First-principles data

When Pd2PtTi (space group No. 123) is calculated with r²SCAN, the ρλ along the worst axis is 43.2 ×10⁻¹⁶ Ω m².
When MgNiRh4Ga2 (space group P4/mmm) is calculated with r²SCAN, the ρλ along the worst axis is 24.7 ×10⁻¹⁶ Ω m² and the transport spin polarization is 45 %.
When La2Pd6SbP (space group Pmmn) is calculated with r²SCAN, the ρλ along the worst axis is 28.3 ×10⁻¹⁶ Ω m².
We ran r²SCAN on Cu5Pd6Sb (space group No. 65) and found that its ρλ along the worst axis is 19.5 ×10⁻¹⁶ Ω m².
When Zr6C2N (space group P-31m) is calculated with r²SCAN, the ρλ along the worst axis is 21.0 ×10⁻¹⁶ Ω m² and the transport spin polarization is 25 %.
We ran r²SCAN on La2CuAu (space group Amm2) and found that its ρλ along the worst axis is 19.6 ×10⁻¹⁶ Ω m².
We ran r²SCAN on As2CaPd5 (space group No. 71) and found that its ρλ along the worst axis is 19.2 ×10⁻¹⁶ Ω m².
We ran r²SCAN on Er2InNi2 (space group No. 65) and found that its ρλ along the worst axis is 30.7 ×10⁻¹⁶ Ω m².
We ran r²SCAN on Rh5Si2Zr3 (space group No. 127) and found that its ρλ along the worst axis is 38.8 ×10⁻¹⁶ Ω m².
When Sr3Cu2Au4 (space group C2/m) is calculated with r²SCAN, the ρλ along the worst axis is 27.5 ×10⁻¹⁶ Ω m².
When CuDyPb (space group No. 186) is calculated with r²SCAN, the ρλ along the worst axis is 131 ×10⁻¹⁶ Ω m².
When CoMoNi6 (space group No. 38) is calculated with r²SCAN, the ρλ along the worst axis is 16.1 ×10⁻¹⁶ Ω m² and the transport spin polarization is -7 %.